According to LAK on r2SCAN geometries, an O atom (bonded to 1 Ga and 2 Zn; 3.10 Å from the defect) at an O vacancy (charge 0; the missing O was bonded to 1 In, 1 Ga and 2 Zn; nearest metals Ga at 1.6 Å, Zn at 1.7 Å, In at 2.1 Å, Zn at 2.6 Å and Ga at 3.3 Å) in non-crystalline In–Ga–Zn oxide with [In]:[Ga]:[Zn] = 1:1:4 (remark: such values missed their lab check; a learned potential made the glass) has a C_Q (e²qQ/h) of ¹⁷O of 5.04 MHz.
At the LAK on r2SCAN geometries level, an O atom (bonded to 1 In, 2 Ga and 1 Zn; 3.05 Å from the defect) at an O vacancy with one H 2.7 Å away (charge -1; as H on metal; the missing O was bonded to 1 In, 1 Ga and 1 Zn; the metals nearest to the vacant site are In at 1.3 Å, Ga at 1.6 Å, Zn at 2.7 Å, In at 3.1 Å and Ga at 3.4 Å) in amorphous InGaZnO4 quenched at 270 K/ps (remark: such values missed their lab check; a learned potential made the glass; metals trap two of the electrons, and in HSE06 such forms are almost never as stable as charge +1; the sign means little, as η is near 1) shows a C_Q (e²qQ/h) of ¹⁷O of -2.31 MHz.
According to r²SCAN, an O atom (bonded to 1 In, 1 Ga and 1 Zn at 1.95 to 2.15 Å) in non-crystalline In–Ga–Zn oxide with [In]:[Ga]:[Zn] = 3:2:1 (sample 4, generated by quenching, no defect introduced) (remark: such values missed their lab check; a learned potential made the glass) has a C_Q (e²qQ/h) of ¹⁷O of 3.47 MHz and a quadrupolar asymmetry parameter ηQ of 0.68.
At the HSE06 on r2SCAN geometries level, an O atom (bonded to 1 In and 2 Ga; 3.20 Å from the defect) at interstitial H (charge +1; as a hydroxyl; nearest metals In at 2.6 Å, In at 2.6 Å, In at 2.6 Å, In at 2.8 Å and In at 3.2 Å) in indium gallium oxide (amorphous, 3 In per 1 Ga) (remark: such values missed their lab check; a learned potential made the glass; includes a lasting rearrangement of the glass) shows a C_Q (e²qQ/h) of ¹⁷O of 5.45 MHz.
At the r²SCAN level, an O atom (bonded to 4 In; 3.44 Å from the defect) at interstitial H (charge -1; as a hydroxyl; nearest metals In at 2.5 Å, In at 2.6 Å, In at 2.8 Å, In at 2.9 Å and In at 3.3 Å) in In2O3 in the amorphous phase (remark: such values missed their lab check; a learned potential made the glass; it may ionize in a larger cell; metals trap two of the electrons, and in HSE06 such forms are almost never as stable as charge +1) shows a C_Q (e²qQ/h) of ¹⁷O of 1.32 MHz and a quadrupolar asymmetry parameter ηQ of 0.36.
At the r²SCAN level, an O atom (bonded to 4 In; 3.57 Å from the defect) at an O vacancy (charge 0; the missing O was bonded to 3 In and 1 Zn; nearest metals In at 2.1 Å, Zn at 2.1 Å, In at 2.1 Å, In at 2.4 Å and In at 3.8 Å) in indium zinc oxide (amorphous, 5 In per 1 Zn) (remark: such values missed their lab check; a learned potential made the glass; it may ionize in a larger cell; the sign means little, as η is near 1) shows a C_Q (e²qQ/h) of ¹⁷O of -1.11 MHz and a quadrupolar asymmetry parameter ηQ of 0.91.
According to HSE06 on r2SCAN geometries, an O atom (bonded to 1 In and 2 Ga at 1.84 to 2.18 Å) in amorphous In-Ga-Zn oxide (In:Ga:Zn = 1:2:1) (defect-free, quenched sample 5) (remark: such values missed their lab check; a learned potential made the glass) has a C_Q (e²qQ/h) of ¹⁷O of 6.01 MHz.
At the LAK on r2SCAN geometries level, an O atom (bonded to 1 Ga and 2 Zn; to 2 Ga and 1 Zn without the defect; 3.76 Å from the defect) at interstitial H (charge +1; as a hydroxyl; nearest metals Ga at 2.4 Å, Zn at 2.6 Å, Zn at 2.9 Å, Ga at 3.2 Å and Zn at 3.2 Å) in gallium zinc oxide (amorphous, 1 Ga per 1 Zn) (remark: such values missed their lab check; a learned potential made the glass; includes a lasting rearrangement of the glass) shows a C_Q (e²qQ/h) of ¹⁷O of 4.36 MHz.
At the HSE06 on r2SCAN geometries level, an O atom (bonded to 1 In and 3 Ga; 2.82 Å from the defect) at an O vacancy holding two H (charge +2; as one H on metal and a hydroxyl; the missing O was bonded to 2 In and 1 Ga; nearest metals Ga at 1.9 Å, In at 2.7 Å, Ga at 3.0 Å, Ga at 3.2 Å and In at 3.4 Å) in indium gallium oxide (amorphous, 1 In per 2 Ga) (remark: such values missed their lab check; a learned potential made the glass) shows a C_Q (e²qQ/h) of ¹⁷O of -2.21 MHz.
According to HSE06 on r2SCAN geometries, an O atom (bonded to 2 Ga and 1 Zn; 3.52 Å from the defect) at an O vacancy (charge +2; the missing O was bonded to 2 Ga and 1 Zn; nearest metals Zn at 2.6 Å, Ga at 2.9 Å, Ga at 3.0 Å, Zn at 3.1 Å and Zn at 3.2 Å) in non-crystalline In–Ga–Zn oxide with [In]:[Ga]:[Zn] = 1:1:2 (remark: such values missed their lab check; a learned potential made the glass; includes a lasting rearrangement of the glass) has a C_Q (e²qQ/h) of ¹⁷O of 4.91 MHz.
According to LAK on r2SCAN geometries, an O atom (bonded to 2 Ga; to 3 Ga without the defect; 2.53 Å from the defect) at an O vacancy (charge +2; the missing O was bonded to 3 Ga; nearest metals Ga at 2.4 Å, Ga at 2.5 Å, Ga at 2.7 Å, Ga at 3.1 Å and Ga at 3.7 Å) in Ga2O3 in the amorphous phase (remark: such values missed their lab check; a learned potential made the glass; includes a lasting rearrangement of the glass) has a C_Q (e²qQ/h) of ¹⁷O of 4.66 MHz.
At the LAK on r2SCAN geometries level, an O atom (bonded to 2 In and 1 Ga; 3.76 Å from the defect) at interstitial H (charge -1; as H on metal; nearest metals Ga at 1.8 Å, In at 1.9 Å, In at 3.0 Å, In at 3.6 Å and In at 3.7 Å) in indium gallium oxide (amorphous, 1 In per 1 Ga) (remark: such values missed their lab check; a learned potential made the glass; usually not the lowest form at this charge; includes a lasting rearrangement of the glass) shows a C_Q (e²qQ/h) of ¹⁷O of -3.34 MHz.
At the HSE06 on r2SCAN geometries level, an O atom (neighbours Ga at 1.97 Å (which has 6 O), In at 2.06 Å (5 O), In at 2.22 Å (6 O), Ga at 2.30 Å (5 O); 2.05 Å from the defect) at an O vacancy (charge +2; the missing O was bonded to 2 In and 1 Ga; nearest metals In at 2.2 Å, In at 2.2 Å, Ga at 2.9 Å, In at 3.1 Å and Ga at 3.2 Å) in amorphous In-Ga oxide (In:Ga = 2:1) (remark: such values missed their lab check; a learned potential made the glass) shows a C_Q (e²qQ/h) of ¹⁷O of 3.05 MHz and a quadrupolar asymmetry parameter ηQ of 0.66.
At the r²SCAN level, an O atom (bonded to 4 Zn at 1.90 to 2.10 Å) in non-crystalline In–Ga–Zn oxide with [In]:[Ga]:[Zn] = 2:1:3 (sample 4, generated by quenching, no defect introduced) (remark: such values missed their lab check; a learned potential made the glass) shows a C_Q (e²qQ/h) of ¹⁷O of 4.21 MHz and a quadrupolar asymmetry parameter ηQ of 0.53.
At the r²SCAN level, an O atom (bonded to 3 Ga; 3.33 Å from the defect) at interstitial H (charge -1; as a hydroxyl; nearest metals Ga at 2.4 Å, Zn at 2.7 Å, Ga at 2.8 Å, Ga at 3.0 Å and Ga at 3.0 Å) in gallium zinc oxide (amorphous, 2 Ga per 1 Zn) (remark: such values missed their lab check; a learned potential made the glass; metals trap two of the electrons) shows a C_Q (e²qQ/h) of ¹⁷O of 4.88 MHz and a quadrupolar asymmetry parameter ηQ of 0.72.
At the HSE06 on r2SCAN geometries level, an O atom (bonded to 1 In and 2 Ga; 2.70 Å from the defect) at an O vacancy holding two H (charge +2; as one H on metal and a hydroxyl; the missing O was bonded to 3 Ga and 1 Zn; nearest metals Ga at 1.8 Å, Ga at 2.0 Å, Ga at 2.4 Å, Zn at 2.7 Å and Ga at 3.5 Å) in non-crystalline In–Ga–Zn oxide with [In]:[Ga]:[Zn] = 1:4:1 (remark: such values missed their lab check; a learned potential made the glass) shows a C_Q (e²qQ/h) of ¹⁷O of 5.56 MHz.
At the r²SCAN level, an O atom (bonded to 1 Ga and 3 Zn at 1.87 to 2.09 Å) in gallium zinc oxide (amorphous, 1 Ga per 5 Zn) (sample 6, generated by quenching, no defect introduced) (remark: such values missed their lab check; a learned potential made the glass; the sign means little, as η is near 1) shows a C_Q (e²qQ/h) of ¹⁷O of -3.14 MHz and a quadrupolar asymmetry parameter ηQ of 0.97.
At the HSE06 on r2SCAN geometries level, an O atom (bonded to 1 Ga and 2 Zn; 3.14 Å from the defect) at interstitial H (charge +1; as a hydroxyl; nearest metals Ga at 2.4 Å, Ga at 2.6 Å, Ga at 2.8 Å, In at 3.1 Å and Zn at 3.1 Å) in non-crystalline In–Ga–Zn oxide with [In]:[Ga]:[Zn] = 2:1:1 (remark: such values missed their lab check; a learned potential made the glass) shows a C_Q (e²qQ/h) of ¹⁷O of 5.39 MHz.
At the r²SCAN level, an O atom (bonded to 3 Ga; 3.05 Å from the defect) at an O vacancy with one H 4.0 Å away (charge +1; as H on metal; the missing O was bonded to 3 Ga; the metals nearest to the vacant site are Ga at 1.7 Å, Ga at 2.1 Å, Ga at 2.4 Å, Ga at 3.0 Å and Ga at 3.4 Å) in amorphous Ga-Zn oxide (Ga:Zn = 5:1) (remark: such values missed their lab check; a learned potential made the glass; includes a lasting rearrangement of the glass) shows a C_Q (e²qQ/h) of ¹⁷O of 6.38 MHz and a quadrupolar asymmetry parameter ηQ of 0.10.
At the r²SCAN level, an O atom (of a hydroxyl; neighbours Zn at 2.08 Å (which has 5 O), In at 2.23 Å (6 O), In at 2.28 Å (7 O); H at 0.973 Å; 0.97 Å from the defect) at interstitial H (charge +1; as a hydroxyl; nearest metals Zn at 2.5 Å, In at 2.7 Å, Zn at 2.7 Å, In at 2.8 Å and Ga at 3.1 Å) in amorphous In-Ga-Zn oxide (In:Ga:Zn = 2:3:1) (remark: such values missed their lab check; a learned potential made the glass; includes a lasting rearrangement of the glass) shows a C_Q (e²qQ/h) of ¹⁷O of -4.93 MHz and a quadrupolar asymmetry parameter ηQ of 0.20.
At the r²SCAN level, an O atom (bonded to 1 In, 2 Ga and 1 Zn; 3.93 Å from the defect) at interstitial H (charge -1; as H on metal; nearest metals Ga at 1.6 Å, Zn at 1.8 Å, Ga at 3.1 Å, In at 3.2 Å and Ga at 3.3 Å) in non-crystalline In–Ga–Zn oxide with [In]:[Ga]:[Zn] = 1:3:2 (remark: such values missed their lab check; a learned potential made the glass; usually not the lowest form at this charge; the sign means little, as η is near 1) shows a C_Q (e²qQ/h) of ¹⁷O of -3.17 MHz and a quadrupolar asymmetry parameter ηQ of 0.94.
At the HSE06 on r2SCAN geometries level, an O atom (bonded to 1 In and 3 Zn; to 4 Zn without the defect; 2.11 Å from the defect) at an O vacancy (charge +2; the missing O was bonded to 1 In and 3 Zn; nearest metals Zn at 1.6 Å, Zn at 2.2 Å, Zn at 2.2 Å, In at 3.2 Å and In at 3.3 Å) in indium zinc oxide (amorphous, 1 In per 2 Zn) (remark: such values missed their lab check; a learned potential made the glass; includes a lasting rearrangement of the glass) shows a C_Q (e²qQ/h) of ¹⁷O of 2.10 MHz.
At the HSE06 on r2SCAN geometries level, an O atom (bonded to 1 In, 1 Ga and 2 Zn at 1.90 to 2.24 Å) in amorphous In-Ga-Zn oxide (In:Ga:Zn = 1:3:6) (defect-free, quenched sample 8) (remark: such values missed their lab check; a learned potential made the glass; the sign means little, as η is near 1) shows a C_Q (e²qQ/h) of ¹⁷O of 4.67 MHz.
According to r²SCAN, an O atom (bonded to 1 Ga and 2 Zn; 2.97 Å from the defect) at an O vacancy holding one H (charge +1; as H on metal; the missing O was bonded to 1 Ga and 2 Zn; nearest metals Ga at 1.7 Å, Zn at 1.9 Å, Zn at 3.3 Å, Zn at 3.3 Å and Ga at 3.3 Å) in gallium zinc oxide (amorphous, 1 Ga per 2 Zn) (remark: such values missed their lab check; a learned potential made the glass) has a C_Q (e²qQ/h) of ¹⁷O of -5.22 MHz and a quadrupolar asymmetry parameter ηQ of 0.79.
According to LAK on r2SCAN geometries, an O atom (bonded to 1 In and 2 Ga; 2.78 Å from the defect) at interstitial H (charge +1; as a hydroxyl; nearest metals In at 2.6 Å, Ga at 2.7 Å, In at 2.7 Å, In at 2.9 Å and In at 3.0 Å) in non-crystalline In–Ga–Zn oxide with [In]:[Ga]:[Zn] = 3:1:1 (remark: such values missed their lab check; a learned potential made the glass) has a C_Q (e²qQ/h) of ¹⁷O of 2.77 MHz.
At the HSE06 on r2SCAN geometries level, an O atom (bonded to 3 In; 2.75 Å from the defect) at interstitial H (charge +1; as a hydroxyl; nearest metals Zn at 2.3 Å, In at 2.5 Å, In at 2.5 Å, In at 2.7 Å and In at 2.8 Å) in indium zinc oxide (amorphous, 1 In per 3 Zn) (remark: such values missed their lab check; a learned potential made the glass) shows a C_Q (e²qQ/h) of ¹⁷O of 5.07 MHz.
At the LAK on r2SCAN geometries level, an O atom (bonded to 2 In and 2 Zn; to 1 In and 2 Zn without the defect; 3.80 Å from the defect) at an O vacancy holding one H (charge -1; as H on metal; the missing O was bonded to 4 In; nearest metals In at 1.7 Å, In at 1.8 Å, In at 2.2 Å, In at 2.4 Å and Zn at 3.2 Å) in non-crystalline In–Ga–Zn oxide with [In]:[Ga]:[Zn] = 5:1:3 (remark: such values missed their lab check; a learned potential made the glass; it may ionize in a larger cell; metals trap two of the electrons, and in HSE06 such forms are almost never as stable as charge +1) shows a C_Q (e²qQ/h) of ¹⁷O of -1.27 MHz.
According to LAK on r2SCAN geometries, an O atom (bonded to 2 In, 1 Ga and 1 Zn; 3.35 Å from the defect) at an O vacancy holding two H (charge +2; as one H on metal and a hydroxyl; the missing O was bonded to 3 In and 1 Zn; nearest metals Zn at 1.9 Å, In at 2.1 Å, In at 2.2 Å, Ga at 3.7 Å and In at 3.8 Å) in non-crystalline In–Ga–Zn oxide with [In]:[Ga]:[Zn] = 2:1:2 (remark: such values missed their lab check; a learned potential made the glass) has a C_Q (e²qQ/h) of ¹⁷O of -3.57 MHz.
According to LAK on r2SCAN geometries, an O atom (bonded to 2 In and 1 Ga; 3.08 Å from the defect) at an O vacancy (charge +2; the missing O was bonded to 1 In and 2 Ga; nearest metals Ga at 1.9 Å, In at 2.2 Å, Ga at 2.3 Å, Ga at 3.2 Å and Ga at 3.3 Å) in amorphous In-Ga oxide (In:Ga = 1:5) (remark: such values missed their lab check; a learned potential made the glass) has a C_Q (e²qQ/h) of ¹⁷O of 4.47 MHz.
According to LAK on r2SCAN geometries, an O atom (neighbours Zn at 1.90 Å (which has 3 O), Zn at 1.98 Å (4 O), Zn at 2.02 Å (4 O), In at 2.44 Å (6 O); 2.45 Å from the defect) at an O vacancy (charge +2; the missing O was bonded to 4 Zn; nearest metals Zn at 2.0 Å, Zn at 2.1 Å, Zn at 2.3 Å, Zn at 2.5 Å and Zn at 3.3 Å) in indium zinc oxide (amorphous, 1 In per 5 Zn) (remark: such values missed their lab check; a learned potential made the glass; includes a lasting rearrangement of the glass) has a C_Q (e²qQ/h) of ¹⁷O of -1.65 MHz and a quadrupolar asymmetry parameter ηQ of 0.62.
According to LAK on r2SCAN geometries, an O atom (bonded to 3 In and 1 Zn; 2.90 Å from the defect) at an O vacancy (charge 0; the missing O was bonded to 3 In; nearest metals In at 1.7 Å, In at 2.3 Å, In at 2.5 Å, In at 3.0 Å and In at 3.2 Å) in amorphous In-Zn oxide (In:Zn = 2:1) (remark: such values missed their lab check; a learned potential made the glass; the structure isn't a minimum in HSE06) has a C_Q (e²qQ/h) of ¹⁷O of 2.84 MHz.
At the HSE06 on r2SCAN geometries level, an O atom (bonded to 3 In at 2.05 to 2.12 Å) in non-crystalline In–Ga–Zn oxide with [In]:[Ga]:[Zn] = 10:1:1 (sample 6, generated by quenching, no defect introduced) (remark: such values missed their lab check; a learned potential made the glass) shows a C_Q (e²qQ/h) of ¹⁷O of 4.67 MHz.